Crystal & Symmetry & System & Functional & Remark & Result \\
\hline
lanthanum nickel silicide (La₂Ni₃Si₂) & - & (001)-oriented slab, roughly 12 angstroms thick, using the ordered phase's crystallographic axes, outermost nickel atoms replaced by palladium & HSE06 & - & density of states within about 0.2 eV of the Fermi energy 0.446 states/eV per atom \\
Ni₂AuIn₄ intermetallic & - & (10-11)-oriented slab, roughly 7 angstroms thick, using the ordered phase's crystallographic axes, outermost indium atoms replaced by silver & PBEsol & - & density of states within about 0.2 eV of the Fermi energy 0.547 states/eV per atom \\
cubic cobalt (Co) & Fm-3m, cubic & (111) facet, 6.0 Å thin film & PBEsol & - & density of states within about 0.2 eV of the Fermi energy 1.301 states/eV per atom; spin polarisation near the Fermi level -77.87 %; largest atomic spin magnetic moment 1.674 Bohr magnetons; magnetocrystalline anisotropy energy E_MCA (positive favors an easy axis) 0.116 meV/atom; magnetocrystalline anisotropy energy per unit film area (positive for an easy axis) 1.072 mJ/m²; orbital magnetic moment of the most magnetic element 0.075 Bohr magnetons \\
Sr2NiGe2 & C2/m & (010) surface, 4.3 Å film & SG4 & - & density of states within about 0.2 eV of the Fermi energy 0.757 states/eV per atom \\
Fe2IrRh6 & C2/m & (001) surface, 12.9 Å film & r²SCAN & - & density of states within about 0.2 eV of the Fermi energy 1.173 states/eV per atom; spin polarisation near the Fermi level 15.69 %; largest atomic spin magnetic moment 3.311 Bohr magnetons \\
V₅GaAl₂ intermetallic & - & (100)-oriented slab, thickness ≈ 9 Å, indexed as {110} in the underlying tetragonal cell, Mg substituted for the outermost Al & PBEsol & - & density of states within about 0.2 eV of the Fermi energy 0.917 states/eV per atom \\
tetragonal yttrium antimonide (Y₂Sb) & P4/nmm, tetragonal & (001) facet, 8.4 Å thin film & HSE06 & - & density of states within about 0.2 eV of the Fermi energy 0.747 states/eV per atom \\
trigonal C₄NbSi₂W & P3m1, trigonal & (11-20) facet, 7.8 Å thin film & r²SCAN+SOC & - & density of states within about 0.2 eV of the Fermi energy 0.223 states/eV per atom \\
monoclinic CrRu₅ intermetallic & Cm, monoclinic & (010) facet, 5.3 Å thin film & PBEsol & - & density of states within about 0.2 eV of the Fermi energy 1.370 states/eV per atom \\
monoclinic hafnium nickel germanide (Hf₂NiGe₂) & C2/m, monoclinic & - & PBEsol & - & density of states within about 0.2 eV of the Fermi energy 0.503 states/eV per atom; Hill-averaged shear modulus G_H 82.79 GPa; VRH Young's modulus 212.3 GPa; VRH Poisson's ratio 0.282; aggregate compressional wave velocity V_P 4.853 km/s; polycrystalline transverse sound velocity 2.673 km/s \\
TaCu5 & P4/mmm & - & PBEsol & - & density of states within about 0.2 eV of the Fermi energy 0.498 states/eV per atom; Hill-averaged shear modulus G_H 54.33 GPa; VRH Young's modulus 147.6 GPa; elastic stiffness constant C11 218.7 GPa; elastic stiffness constant C12 145.1 GPa; elastic stiffness constant C13 161.2 GPa \\
tetragonal Nb₆MoRu intermetallic & I4/mmm, tetragonal & - & LDA & - & density of states within about 0.2 eV of the Fermi energy 0.651 states/eV per atom \\
tetragonal ZrNi₂Cu intermetallic & I4/mmm, tetragonal & (100) facet, 5.7 Å thin film & PBEsol & - & density of states within about 0.2 eV of the Fermi energy 0.982 states/eV per atom \\
V8Ir & I4/mmm & (110) surface, 18.8 Å film & r²SCAN & - & density of states within about 0.2 eV of the Fermi energy 1.065 states/eV per atom \\
tetragonal Y₃CuZn₂ intermetallic & P4/mmm, tetragonal & (110) facet, 9.8 Å thin film & WC & - & density of states within about 0.2 eV of the Fermi energy 0.983 states/eV per atom \\
inverse Heusler Fe2CoSi & F-43m & (110) surface, 3.9 Å film & r²SCAN+rVV10 & - & density of states within about 0.2 eV of the Fermi energy 0.615 states/eV per atom; spin polarisation near the Fermi level -39.20 %; largest atomic spin magnetic moment 2.993 Bohr magnetons \\
monoclinic Mg₂Au₂Ag₃ intermetallic & C2/m, monoclinic & (001) facet, 12.9 Å thin film & OFR2 & - & density of states within about 0.2 eV of the Fermi energy 0.363 states/eV per atom \\
hexagonal Hf₅In intermetallic & P-62m, hexagonal & - & LDA & - & density of states within about 0.2 eV of the Fermi energy 0.744 states/eV per atom \\
GeSiC & Cm & (010) surface, 9.9 Å film & BEEF-vdW & - & density of states within about 0.2 eV of the Fermi energy 0.178 states/eV per atom \\
Ir5CoAl4 & - & (110) film, about 8 Å thick, with Rh for the outermost Co & HSE06 & - & density of states within about 0.2 eV of the Fermi energy 0.328 states/eV per atom; largest atomic spin magnetic moment 2.541 Bohr magnetons \\
hexagonal iridium boride (IrB₃) & P6₃/mmc, hexagonal & (11-20) facet, 5.8 Å thin film & TM & doubtful & density of states within about 0.2 eV of the Fermi energy 0.342 states/eV per atom \\
Ti2AlO5 & Cmcm & (001) surface, 19.3 Å film & HSE06 & - & density of states within about 0.2 eV of the Fermi energy 0.335 states/eV per atom \\
tetragonal V₂Ir₃Zn intermetallic & P4/mmm, tetragonal & (101) facet, 10.7 Å thin film & PBEsol & - & density of states within about 0.2 eV of the Fermi energy 0.845 states/eV per atom \\
tetragonal ZrTiCu intermetallic & I4mm, tetragonal & (110) facet, 8.6 Å thin film & r²SCAN+SOC & - & density of states within about 0.2 eV of the Fermi energy 1.303 states/eV per atom \\